Computed values

| compound | system | theory | remark | result |
|---|---|---|---|---|
| β-Si3N4(0001) with 6.0 NH2 and 6.0 NH per nm² | etch step (*N)2GeF2 + HF(g) → (*N)GeF3···*NH (HF adding across the Ge-N back bond; once the site has reacted with 1 HF; Ge in place of the reacting Si atom; the site also has a dative bond to *NH2), 1.50 nm² cell | transition-state theory on rev-vdW-DF2//r²SCAN+rVV10 | r2SCAN+rVV10 missed its lab check on barriers | log10 of the rate per vacant site in s⁻¹ for barrier crossing from the gas phase, 1 Torr and 250 °C 3.3; log10 of the rate per vacant site in s⁻¹ for barrier crossing from the gas phase, 1 Torr and 600 °C 2.8; base-10 logarithm of the forward rate constant in s⁻¹ at 25 °C, with the adsorbed state as the initial state 0.3; base-10 logarithm of the forward rate constant in s⁻¹ at 250 °C, with the adsorbed state as the initial state 5.5; base-10 logarithm of the forward rate constant in s⁻¹ at 600 °C, with the adsorbed state as the initial state 8.2 |
| hydrogen-passivated germanium (110) surface outside the reaction site | reaction C2H4(g) → C2H4* (addition to dangling bonds; one C atom bonds to each site) at two top atoms that face each other across a trough (bare Ge and bare Ge), 1.36 nm² cell | transition-state theory on r²SCAN+rVV10 | this method missed its lab check on barriers | log₁₀ of the rate of crossing the barrier from the gas, per free site, in s⁻¹, at p = 1 Torr and T = 300 °C 4.3; log₁₀ of the rate of crossing the barrier from the gas, per free site, in s⁻¹, at p = 1 Torr and T = 400 °C 4.0; log₁₀ of the rate of crossing the barrier from the gas, per free site, in s⁻¹, at p = 1 Torr and T = 500 °C 3.7; base-10 logarithm of the rate constant (s⁻¹) at 300 °C, with the adsorbed state as the initial state 11.1; base-10 logarithm of the rate constant (s⁻¹) at 400 °C, with the adsorbed state as the initial state 11.3; base-10 logarithm of the rate constant (s⁻¹) at 500 °C, with the adsorbed state as the initial state 11.5 |